formula  symmetry  theory  V/N [Å^3/atom]
monoclinic NaSbO2  No. 15  PET-OMat-S (machine-learned potential)  16.0
Ti4N2PAs  P-6m2  DFT-r2SCAN  12.5